Simulation summary

Q: What does r2SCAN+rVV10 give for Ga5Sb3Se3 (space group Pmm2) (remark: doubtful: it includes the strain energy of another functional's geometry)?
A: The formation energy is -0.38 eV/atom.